Computed values

| Compound | Symmetry | Case | Theory | Remark | Result |
|---|---|---|---|---|---|
| In3Ni2 | Immm | - | DFT-PBEsol | - | density of states N(E) averaged over approximately EF ± 0.2 eV 0.350 states/eV per atom |
| ScNbP2 | R-3m | fixed ScZrP2 cell | DFT-PBEsol | - | density of states N(E) averaged over approximately EF ± 0.2 eV 0.423 states/eV per atom; ⟨vF⟩ 4.480 10⁵ m/s |
| Ca3Mg3In2 | P-62m | - | DFT-HSE06 | doubtful | density of states N(E) averaged over approximately EF ± 0.2 eV 0.562 states/eV per atom |
| Zr2HfN3 | Immm | - | SOGGA | - | density of states N(E) averaged over approximately EF ± 0.2 eV 0.312 states/eV per atom |
| Be4SiGe | R-3m | - | DFT-HSE06 | - | density of states N(E) averaged over approximately EF ± 0.2 eV 0.077 states/eV per atom |
| WZnAl2 | I-4m2 | at p = 5 GPa | DFT-PBEsol | - | density of states N(E) averaged over approximately EF ± 0.2 eV 0.136 states/eV per atom |
| HfTi2NbN4 | Pmm2 | - | r²SCAN+rVV10 | - | density of states N(E) averaged over approximately EF ± 0.2 eV 0.430 states/eV per atom |
| YMgAl | P-62m | - | DFT (LDA) | - | density of states N(E) averaged over approximately EF ± 0.2 eV 0.581 states/eV per atom |
| Ru2Si | Fm-3m | - | optB88-vdW | - | density of states N(E) averaged over approximately EF ± 0.2 eV 1.151 states/eV per atom; ⟨vF⟩ 4.760 10⁵ m/s |
| Sc4N3 | I4/mmm | - | DFT-HSE06 | - | density of states N(E) averaged over approximately EF ± 0.2 eV 0.273 states/eV per atom |
| PbSi3 | Fmm2 | - | DFT-r2SCAN | - | density of states N(E) averaged over approximately EF ± 0.2 eV 0.040 states/eV per atom; polycrystalline shear modulus in the Voigt-Reuss-Hill approximation 34.68 GPa; Hill-averaged Young's modulus 87.91 GPa; ν (Hill average) 0.268; longitudinal wave speed cL in a polycrystal 4.818 km/s; S-wave velocity of the polycrystalline material 2.714 km/s |
| Zr2CO | R-3m | - | DFT-HSE06 | - | density of states N(E) averaged over approximately EF ± 0.2 eV 0.231 states/eV per atom; ⟨vF⟩ 7.483 10⁵ m/s; polycrystalline shear modulus in the Voigt-Reuss-Hill approximation 125.2 GPa; Hill-averaged Young's modulus 314.2 GPa; elastic modulus C11 396.7 GPa; elastic modulus C12 142.3 GPa |